Calculations on the P-O pair (P_{Si}–O_{i}) in alpha-quartz silicon(IV) oxide (overall spin moment 1 μB when the defect charge is 0, 0 μB when it is -1, metastable arrangement when it is 0) with r2SCAN meta-GGA (remark: one vibration describes it poorly; such barriers missed their lab check, and real ones can be far lower) yield a height of the crossing point above the initial-state minimum in the configuration coordinate diagram, electron capture at q = 0 of 1.38 eV.

With r2SCAN meta-GGA, we obtain for Ca on Ga's site next to a vacancy of Ga in wurtzite GaN (P63mc) (net spin 2 μB at charge -2 and 1 μB at charge -3) (remark: one charge is never the lowest (negative U); the pair isn't bound at some charges; from an extrapolated curve; such barriers missed their lab check, and real ones can be far lower) a height of the crossing point above the initial-state minimum in the configuration coordinate diagram, electron capture at q = -2 of 0.07 eV and a hole capture barrier E_b (classical, CCD, initial charge state q = -3) of 1.49 eV.

With r2SCAN meta-GGA, we obtain for N on O's site in HfO2 (Pca21) (on the O site with 3 Hf neighbours at a mean 2.10 Å, net spin 0 μB at charge +1 and 1 μB at charge 0) (remark: a lower electronic state was found; the carrier changes its orbital on the way; one vibration describes it poorly; such barriers missed their lab check, and real ones can be far lower) a hole capture barrier E_b (classical, CCD, initial charge state q = 0) of 0.29 eV.

Calculations on a substitutional Si impurity at the B site (SiB) in c-boron nitride (total magnetic moment 0 μB for q = +1 and 1 μB for q = 0) with HSE06 hybrid DFT (remark: one charge is never the lowest (negative U); the carrier changes its orbital on the way; depends on the cell's size; such barriers missed their lab check, and real ones can be far lower) yield a height of the crossing point above the initial-state minimum in the configuration coordinate diagram, electron capture at q = +1 of 0.04 eV and a Marcus barrier for conduction-band electron capture by the +1 charge state of 0.04 eV.

Calculations on Zn on Al's site next to interstitial H in wurtzite AlN (P63mc) (net spin 1 μB at charge -1 and 0 μB at charge -2) with HSE06 hybrid DFT (remark: one charge is never the lowest (negative U); the pair isn't bound at some charges; from an extrapolated curve; such barriers missed their lab check, and real ones can be far lower) yield a hole capture barrier E_b (classical, CCD, initial charge state q = -2) of 0.98 eV.

Calculations on the Ga-vacancy pair (GaAl–VO) in corundum (aluminum(III) oxide) (total magnetic moment 0 μB for q = 0 and 1 μB for q = -1) with DD-r²SCAN (remark: from an extrapolated curve; such barriers missed their lab check, and real ones can be far lower) yield a height of the crossing point above the initial-state minimum in the configuration coordinate diagram, electron capture at q = 0 of 0.01 eV.

With HSE06 hybrid DFT, we obtain for a substitutional N impurity at the O site (NO) in tetragonal germanium(IV) oxide (overall spin moment 1 μB when the defect charge is +2, 0 μB when it is +1, metastable arrangement when it is +2) (remark: one charge is never the lowest (negative U); such barriers missed their lab check, and real ones can be far lower) a height of the crossing point above the initial-state minimum in the configuration coordinate diagram, electron capture at q = +2 of 0.19 eV and a hole capture barrier E_b (classical, CCD, initial charge state q = +1) of 0.24 eV.

Calculations on Ni on Zr's site in monoclinic ZrO2 (P21/c) (net spin 2 μB at charge 0 and 1 μB at charge -1) with HSE06 hybrid DFT (remark: the same atoms are lower as another defect; from an extrapolated curve; such barriers missed their lab check, and real ones can be far lower) yield a height of the crossing point above the initial-state minimum in the configuration coordinate diagram, electron capture at q = 0 of 1.89 eV and a Marcus barrier for conduction-band electron capture by the 0 charge state of 1.68 eV.